Computed values

Crystal, Symmetry, Functional, "Volume by a learned potential, on a structure that it relaxed and DFT didn't [Å³ per atom]", "Formation energy by a learned potential, on a structure that it relaxed and DFT didn't [eV per atom]", "Energy above rivals by a learned potential, on a structure that it relaxed and DFT didn't [meV per atom]"
orthorhombic KLaNb2O7, Cmc21, "a learned potential, on a structure that the potential relaxed and DFT didn't", 13.26, -3.094, 42
hexagonal AlS3Y, P63/mmc, "a learned potential, on a structure that the potential relaxed and DFT didn't", 18.42, -1.392, 500
tetragonal BeCuP, P4/nmm, "a learned potential, on a structure that the potential relaxed and DFT didn't", 12.53, -0.225, 27
orthorhombic CaKNbS4, Pnma, "a learned potential, on a structure that the potential relaxed and DFT didn't", 29.96, -1.507, 90
tetragonal Ba3Cd26P6, P4/mmm, "a learned potential, on a structure that the potential relaxed and DFT didn't", 22.37, -0.240, 68
orthorhombic Al8Ir3TiY2, Cmcm, "a learned potential, on a structure that the potential relaxed and DFT didn't", 16.68, -0.840, 45